Simulation summary

| crystal | system | functional | remark | result |
|---|---|---|---|---|
| wurtzite GaN with 12.5% Li and 25% Zr on the cation sublattice | 0 GPa, Ga30Zr12Li6N48 quasirandom supercell, single configuration | hybrid DFT (HSE06) | this method missed its lab check | computed band-gap energy (counting any defect levels) 2.77 eV |
| aluminum- and antimony-doped TiO2 anatase (2 Al and 2 Sb in place of titanium in 8 formula units) | lowest-energy configuration in the search, zero-stress geometry, symmetry C2/m | HSE06 on r²SCAN+rVV10 geometries | not checked against measurements | computed band-gap energy 3.81 eV |
| In-substituted wurtzite AlN (16.7% of all cation sites) with neighboring c-plane cation layers filled one by one | fully relaxed Al40In8N48 supercell | hybrid DFT (HSE06) | this method missed its lab check | computed band-gap energy (counting any defect levels) 3.56 eV |
| antipolar Pbca-ZrO2 with 9.38% of the host cations replaced by aluminum and 9.38% by vanadium | 0 GPa, Zr26Al3V3O64 quasirandom supercell, single configuration | HSE06 on r²SCAN+rVV10 geometries | not checked against measurements | computed band-gap energy (counting any defect levels) 3.18 eV |
| monoclinic HfO2 in P21/c symmetry with an Ce fraction of 12.5% on the cation sites, dopants occupying neighbouring cation planes in turn, the planes normal to c of the polar phase | fully relaxed Hf28Ce4O64 supercell | DFT (r2SCAN) | not checked against measurements | computed band-gap energy (counting any defect levels) 2.30 eV |
| wurtzite Al0.75Sc0.25N with Be on 8.33% of the cation sites and O on 8.33% of the anion sites | stress-free, one quasi-random Al32Sc12Be4N44O4 cell | hybrid DFT (HSE06) | this method missed its lab check | computed band-gap energy (counting any defect levels) 4.79 eV |
| polar orthorhombic (Pca21) Hf0.5Zr0.5O2 with Y on 6.25% of the cation sites and F on 3.12% of the anion sites | stress-free, one quasi-random Hf15Zr15Y2O62F2 cell, lowest unconstrained path found for polarization reversal in 32 formula units | HSE06 on r²SCAN+rVV10 geometries | - | computed band-gap energy (at the transition state) 5.76 eV |
| antipolar Pbca phase of ZrO2 with Yb substituted on 12.5% of the cation sites and 3.12% of the O sites vacant for charge compensation | 0 GPa, Zr28Yb4O62 quasirandom supercell, single configuration | HSE06 on r²SCAN+rVV10 geometries | not checked against measurements; 4f levels left out | computed band-gap energy (counting any defect levels) 5.31 eV |